Computed values

Within HISS, La incorporated on the Hf sublattice in hafnium(IV) oxide (HfO₂) [No. 29] (total magnetization (μB): 2 for q = +1, 1 for q = 0, metastable minimum for q = 0) (remark: the same atoms are lower as another defect; such values missed their lab check) is found to have a reorganisation energy λ for q = +1, starting at the q = 0 equilibrium geometry of 1.27 eV, a Huang–Rhys factor in charge state +1, starting from the geometry of charge state 0 of 35, an effective phonon energy ħΩ in charge state +1, along the +1/0 configuration coordinate of 31 meV, a reorganisation energy λ for q = 0, starting at the q = +1 equilibrium geometry of 1.69 eV, a Huang–Rhys factor in charge state 0, starting from the geometry of charge state +1 of 46 and an effective phonon energy ħΩ in charge state 0, along the +1/0 configuration coordinate of 33 meV.
Within HSE06, Mg on Si's site next to interstitial H in 4H-SiC [P63mc] (on the quasi-cubic site of Si, net spin 2 μB at charge +1 and 1 μB at charge 0, in a metastable form at charge +1) (remark: such values missed their lab check) is found to have a reorganisation energy λ for q = +1, starting at the q = 0 equilibrium geometry of 0.27 eV, a Huang–Rhys factor in charge state +1, starting from the geometry of charge state 0 of 5.0, an effective phonon energy ħΩ in charge state +1, along the +1/0 configuration coordinate of 41 meV, a reorganisation energy λ for q = 0, starting at the q = +1 equilibrium geometry of 0.30 eV, a Huang–Rhys factor in charge state 0, starting from the geometry of charge state +1 of 5.2 and an effective phonon energy ħΩ in charge state 0, along the +1/0 configuration coordinate of 48 meV.